DFT results

When Hf2Ta2Mo5Cr3 in P63/mmc is calculated with DFT-PBE, the unit-cell edge length a is 5.195 angstrom and the c-axis length is 16.85 angstrom.